Calculated properties

formula; space group; case; method; remark; result
second intermediate species formed when an aqueous OH⁻ ion breaks the germanium–tin bond of the GeSn model compound Ge(OH)3-SnH3; -; "3 further explicit waters, etchant at 1 mol/L, associative path; at this point: with the bond broken and a new group on the center"; B3LYP-D4/C-PCM; -; Ge(central)–Sn(leaving) bond length 4.206 angstrom
t-phase Hf0.5Zr0.5O2 (P42/nmc) with 12.5% Al (cation-site basis) and 3.12% compensating O vacancies (O-site basis); -; +2% biaxial strain relative to the polar phase's (111) plane, lowest-energy orientation for this phase, one Hf14Zr14Al4O62 SQS cell; r²SCAN+rVV10; "not checked against measurements; the tetragonal cell is distorted, and is tetragonal only on average"; mean high-frequency relative permittivity 4.65
amorphous ternary oxide containing gallium and zinc in a mole ratio of 5 to 1; -; O atom (bonded to 3 Ga at 1.84 to 2.05 Å), quenched structure 1, no defects; HSE06 on r²SCAN geometries; "such values missed their lab check; a learned potential made the glass"; ¹⁷O quadrupole coupling constant (C_Q) 6.85 MHz
CH3CO on Rh(111) with 6.0 preadsorbed CH3C per nm²; -; surface cell area 1.01 nm²; rev-vdW-DF2; -; "q_ads (Bader) -0.29 e; ΔWF on adsorption -0.11 eV; ω_max of the adsorbate (harmonic) 3033 cm-1"
bixbyite In2O3; Ia-3; Al on In's site, charge 0, on the In site with 6 O at 2.18 Å; r²SCAN; -; "O Bader charge (mean of 6 atoms, 2.0 Å from defect centre) -1.38 e; In Bader charge (mean of 6 atoms, 3.3 Å from defect centre) 1.92 e; In Bader charge (mean of 3 atoms, 3.8 Å from defect centre) 1.92 e; O Bader charge (mean of 2 atoms, 4.1 Å from defect centre) -1.28 e; q_Bader(In) for one atom 5.1 Å from the defect center 1.94 e"
the reaction IrO(cod)* → Ir(cod)* + O* on Ir(211); -; cod: 1,5-cyclooctadiene; RPBE//rev-vdW-DF2; this method puts whole depositions too far uphill; ΔE_r (each adsorbed species calculated separately) -0.94 eV
BaIrP; P213; r2SCAN structure; LAK; -; "specific Sharvin conductance, (001) plane 0.189 ×10¹⁵ S/m²; specific Sharvin conductance, (110) plane 0.195 ×10¹⁵ S/m²; specific Sharvin conductance, (111) plane 0.204 ×10¹⁵ S/m²"
amorphous InGaZnO4 with 6.9 OH per nm²; -; "surface Ga atom (bonded to 4 O, and to N of the adsorbate; 1.0 Å below the adsorbate-free surface's top heavy atom) beside the adsorbed product of the step O-H* + Hf(NMe2)4 → O-Hf(NMe2)3* + HNMe2, coverage 0.86 per nm²"; HSE06 ΔSCF on r²SCAN+rVV10 geometries; "its lab check passed, but had no case like this; one small patch, and a learned potential made the glass; the surface is metastable, as it has a lower form; its calibration, in a metal, may not carry over; the product may have lower forms"; Ga 2p3/2 core-level binding energy (CLBE, from the surface's pre-adsorption vacuum level, aligned to one measured peak) 1122.01 eV